1. Si0.5Ge0.5(100)-(2×1), with one H on each dimer atom, then modified (H replaced by F: 1.6 per nm²), recoil ejection of SiF from the surface, 1.22 nm² cell, 0 K, initial velocity along the outward normal given to the whole SiF unit, which is anchored by 3 Si-Ge bonds and whose Si sits 1.53 Å below the top atom: r2SCAN (remark: Bader's method divides the host's own bonds unreliably) pre-recoil Bader charge QB of the Si that receives the kick 1.10 e, mean Bader charge ⟨q_Ge⟩ of its bonding partners before the recoil -0.14 e